First-principles data

ZnAt2 [P-3m1]
functional: r²SCAN+D3(BJ)
lowest zone-centre optic mode frequency (negative when imaginary): 38.16 cm-1

Zr3HfCN3 [#107]
functional: PBEsol
second-order elastic constant C33: 561.8 GPa
second-order elastic constant C44: 144.2 GPa
Voigt-Reuss-Hill Poisson ratio ν_VRH: 0.231
polycrystalline P-wave velocity: 7.500 km s⁻¹
polycrystalline transverse sound velocity: 4.438 km s⁻¹
θD^el: 640.5 K

BaLaTeS [C2/m]
functional: r²SCAN+SOC
V/N: 33.2 Å³ per atom

TiTaZn4 [#123]
functional: MACE-MPA-0 (machine-learned potential)
lowest zone-centre optic mode frequency (negative when imaginary): 80.70 cm-1

KSeO2F [#11], uniaxial strain ∥ [100]: +0.8%
functional: GLLB-SC
theoretical VBM–CBM gap: 6.06 eV

MgHg4Se4Te [#119]
functional: r²SCAN
unit cell dimension a: 4.423 Å
lattice constant c: 30.67 Å
theoretical density: 7.032 g/cm³
⟨dNN⟩: 2.670 Å
d_min(Se–first shell): 2.590 Å
distance from selenium to the furthest atom in its first coordination sphere: 2.690 Å

Ba4BiTeSBr [#119]
functional: HSE06
theoretical VBM–CBM gap: 1.09 eV

InGa3Sb4 [P-4m2]
functional: HSE06
theoretical VBM–CBM gap: 0.53 eV
lab value: Ga0.75In0.25Sb (alloy, F-43m): band gap = 0.5 eV (polycrystal, 300 K, electrical and optical)

GdTeSe2O [#129]
functional: PBEsol
remark: without LO-TO splitting
highest optical phonon frequency at Γ: 442 cm-1

Y3AlO [Pm-3m]
functional: PET-OMAD-S (machine-learned potential)
incompressibility: 83 GPa

Gd2Si2O7 [#12]
functional: r²SCAN
theoretical VBM–CBM gap: 4.93 eV

Mn2B [#140], P = 8 GPa
functional: LDA
average DOS within approximately ±0.2 eV of the Fermi level: 0.742 states/eV per atom